First-principles data

Within r2SCAN, tetragonal LaRh2B2N (I4/mmm, no. 139) is found to have a La 5d orbital occupancy per atom of 1.7, a La 5d-band center vs. E_F (occupied states) of -3.50 eV, a La 4f orbital occupancy per atom of 0.2, a La 4f-band center vs. E_F (occupied states) of -2.65 eV, a Rh 4d orbital occupancy per atom of 8.2 and a Rh 4d-band center vs. E_F (occupied states) of -3.05 eV.
Within r2SCAN, MgHg(SeO4)2 (C2/m) is found to have a Hg 5d orbital occupancy per atom of 9.9, a mean energy of the filled mercury 5d states measured from the valence band edge of -4.49 eV, a Se 4p orbital occupancy per atom of 1.4, a mean energy of the filled selenium 4p states measured from the valence band edge of -5.53 eV, an O 2p orbital occupancy per atom of 5.0 and a mean energy of the filled oxygen 2p states measured from the valence band edge of -2.49 eV.
monoclinic TlUOBr4 (C2/m, no. 12) was studied in r2SCAN+rVV10, where its U 5f orbital occupancy per atom equals 2.7, its mean energy of the filled uranium 5f states measured from the valence band edge equals -1.35 eV, its O 2p orbital occupancy per atom equals 4.4, its mean energy of the filled oxygen 2p states measured from the valence band edge equals -3.85 eV, its Br 4p orbital occupancy per atom equals 5.2 and its mean energy of the filled bromine 4p states measured from the valence band edge equals -1.76 eV.
Within r2SCAN, orthorhombic NaBaGaS3 (Pnma, no. 62) is found to have a Ba 5p orbital occupancy per atom of 6.0, a mean energy of the filled barium 5p states measured from the valence band edge of -12.02 eV, a Ga 4s orbital occupancy per atom of 0.9, a mean energy of the filled gallium 4s states measured from the valence band edge of -7.34 eV, a Ga 4p orbital occupancy per atom of 1.8 and a S 3p orbital occupancy per atom of 5.0.
Within r2SCAN+rVV10, triclinic C10H8Cl2Cu2N2 (P-1, no. 2) is found to have a C 2p orbital occupancy per atom of 2.6, a mean energy of the filled carbon 2p states measured from the valence band edge of -6.13 eV, a Cl 3p orbital occupancy per atom of 5.6 and a mean energy of the filled chlorine 3p states measured from the valence band edge of -3.89 eV.
Within r2SCAN, tetragonal La5Cu4As4O4Cl2 (I4/mmm, no. 139) is found to have an As 4s orbital occupancy per atom of 1.6, an As 4s-band center vs. E_F (occupied states) of -11.16 eV, an As 4p orbital occupancy per atom of 3.9, an As 4p-band center vs. E_F (occupied states) of -3.32 eV, an O 2p orbital occupancy per atom of 4.7 and an O 2p-band center vs. E_F (occupied states) of -3.50 eV.
Within r2SCAN+U, triclinic TlFeP3O9 (P1, no. 1) is found to have a Tl 6s orbital occupancy per atom of 2.0, a mean energy of the filled thallium 6s states measured from the valence band edge of -3.90 eV, a Tl 6p orbital occupancy per atom of 0.4, a mean energy of the filled thallium 6p states measured from the valence band edge of -5.61 eV, a Fe 3d orbital occupancy per atom of 6.1 and a mean energy of the filled iron 3d states measured from the valence band edge of -3.25 eV.
hexagonal Sc2Mn3Ru (P63/mmc, no. 194) was studied in r2SCAN, where its Sc 3d orbital occupancy per atom equals 1.9, its Sc 3d-band center vs. E_F (occupied states) equals -1.81 eV, its Mn 3d orbital occupancy per atom equals 5.7, its Mn 3d-band center vs. E_F (occupied states) equals -2.91 eV, its Ru 4d orbital occupancy per atom equals 7.6 and its Ru 4d-band center vs. E_F (occupied states) equals -2.37 eV.